Task: estimate the r2SCAN+rVV10 result for the reaction Ge-H* + Zr(NMe2)4 → Ge-Zr(NMe2)3* + HNMe2 (ligand exchange on a hydrogen-ended surface) on Ge(100)-(2×1), with one H on each dimer atom (1.28 nm² cell).
Answer: d(Zr-Ge) of the new bond, product 2.83 Å

Q: What does r2SCAN+rVV10 on rescaled rev-vdW-DF2 geometries give for migration of the P atom deeper into Nb at its (110) surface (1.6 P atoms/nm², from its most stable site on the surface to that 2.15 to 4.3 Å deep) (remark: not checked against measurements)?
A: The Ea (overall, without ZPE) is 3.51 eV.